PET-OMAD-S (machine-learned potential) gives AgS2(0 0 1) surface [Pa-3, cubic] (6.1 Å thick layer) a surface energy of 0.20 J/m².
HSE06 hybrid DFT predicts that Rb2CuVS4(0 1 0) surface [Fddd, orthorhombic] (9.9 Å thick layer) has a surface energy of 0.26 J/m².
DFT (PBEsol) gives ZrTi3N4(1 0 0) surface [I4/mmm, tetragonal] (10.8 Å thick layer) a surface energy of 1.44 J/m².
optB88-vdW gives Hf3P(1 1 0) surface [I-4, tetragonal] (15.0 Å thick layer) (remark: doubtful: it includes the strain energy of another functional's geometry) a surface energy of 2.04 J/m².
HSE06 hybrid DFT gives BaAg2SiS2Te2(1 0 0) surface [C2, monoclinic] (7.1 Å thick layer) a surface energy of 0.16 J/m².
r²SCAN+SOC predicts that RhPt3(1 0 0) surface [I4/mmm, tetragonal] (3.9 Å thick layer) (remark: doubtful: it includes the strain energy of another functional's geometry) has a surface energy of 2.18 J/m².
PET-OMat-S (machine-learned potential) predicts that MoCoNi2Si5(0 1 0) surface [Imm2, orthorhombic] (7.6 Å thick layer) has a surface energy of 1.53 J/m².
DFT-LDA predicts that Ga4N3As(0 1 0) surface [Cm, monoclinic] (8.4 Å thick layer) (remark: doubtful: it includes the strain energy of another functional's geometry) has a surface energy of 0.73 J/m².